DFT results

[B3LYP-D4/C-PCM with no outer waters] neutral complex [TiCl(OH)₂(H₂O)₃] in water, octahedral, doublet: bond length from Ti to Cl = 2.532 Å, shortest bond length from Ti to hydroxide = 1.876 Å, longest bond length from Ti to hydroxide = 1.940 Å, shortest bond length from Ti to water = 2.166 Å, longest bond length from Ti to water = 2.283 Å